Computed values

one platinum atom incorporated substitutionally on the tantalum sublattice 0.6 Å beneath the epsilon-TaN(10-11) surface terminated by nitrogen; rev-vdW-DF2; perpendicular height of platinum measured from the outermost atoms of the clean surface: -0.58 Å; deviation of the platinum atom from the regular lattice position: 0.64 Å; distance from the platinum atom to its nearest nitrogen neighbor: 2.05 Å; distance from the platinum atom to its nearest tantalum neighbor: 2.54 Å; net charge on platinum (Bader partitioning): -0.14 e; maximum atomic displacement d_max in the host: 0.19 Å